Simulation summary

We ran r²SCAN on Sn in the Σ5 (001) twist grain boundary of BCC Mo (on the most open Mo site of the GB, 1 solute/0.99 nm²) (remark: this method missed its lab check) and found that its segregation energy from a substitutional site in bulk Mo (negative if bound) is -0.71 eV.